Calculated properties

r2SCAN+rVV10 gives Tl3NbSe4 (space group I-43m, no. 217) a total magnetic moment per atom of 0.0 μB/atom.
GW (G0W0@r2SCAN) gives BaCaSn (space group Pnma, no. 62) (start: r²SCAN) a calculated electronic band gap of 0.8 eV.
HSE06 predicts that Tl4Bi3Cu3O8 (space group P1, no. 1) has a calculated direct gap Eg^dir of 1.89 eV.
HSEsol predicts that KNaS (space group P-43m, no. 215) has a formation energy of -1.1 eV/atom.